Computed values

amorphous SiO₂ with 4.1 OH/nm², reaction [C8H18O3P]* + Mo(CO)6 → [C8H18O3P]Mo(CO)5* + CO at a full inhibitor layer of octylphosphonic acid (bound by OctPO3H2 + OH* → PC8H18O3* + H2O; 4.1 per nm²), 1.45 nm² cell
functional: ωB97M-V//r²SCAN+rVV10
remark: not checked against measurements; a higher saddle may lie on the way; one patch of a glass that a learned potential made; the slab has a lower form
transition-state energy (relative to the separated reactants): 2.54 eV
activation barrier (from the adsorbed state): 3.10 eV